## gas-phase dissociation SiMe2(CF3) → SiMe2 + CF3
ωB97M-V//ωB97X-D3(BJ) results
remark: not checked against measurements
bond dissociation energy (BDE) at 0 K: 2.64 eV

## cleavage of the Ga(CF3)2–CF3 bond in gas-phase Ga(CF3)3
r2SCAN-D4//ωB97X-D3(BJ) results
remark: not checked against measurements
bond dissociation energy (BDE) at 0 K: 2.70 eV